Within PBEsol + Landauer transport, Ti at the symmetric Σ5 (310)[001] tilt GB in Mo (bcc) (occupying Mo lattice sites, 3.19 solutes per nm²) (remark: the same calculation in r2SCAN missed its lab check on pure metals' clean boundaries; the solute hardly binds there; the solute's site lies off the boundary plane; may not be converged) is found to have an excess specific resistance relative to the clean boundary of 0.118 fΩ m², a resistance-area product of 0.756 fΩ m², a mean electron reflection probability of 48.9 % and a G/A (Landauer) of 0.6470 ×10¹⁵ S/m².

Within r2SCAN, Ru (P63/mmc) (in compression along [2-1-10], other stresses relaxed) is found to have a transverse strain perpendicular to the loading direction and to [0001] at 12% compressive strain of 3.9 %.

An O atom (bonded to 1 In and 3 Zn at 1.96 to 2.28 Å) in In-Ga-Zn oxide (amorphous, 1:1:4 metal atomic ratio) (pristine, quenched model 2) was studied in r2SCAN (remark: such values missed their lab check; a learned potential made the glass), where its ¹⁷O C_Q equals 4.12 MHz and its electric-field-gradient (EFG) asymmetry η equals 0.25.

Within B2GP-PLYP-D3(BJ)//ωB97X-D3(BJ), the gas-phase ion-pair formation e⁻ + ZrCpCl2 → ZrCl2⁺ + Cp⁻ + e⁻ (remark: not checked against measurements) is found to have a thermodynamic threshold energy at 0 K of 10.33 eV.